Calculated properties

## Hf₂ZnIn(110) surface (P4/mmm), 10.7 Å film
MS-PBEl results
remark: doubtful: it includes the strain energy of another functional's geometry
surface energy per unit area: 1.54 J/m2